| Crystal | Symmetry | System | Theory | Substitution energy [eV] |
|---|---|---|---|---|
| CdZn3O4 | Pmn21 | Mg substituting for Cd, 1 in 4 | GGA-PBEsol | -3.27 |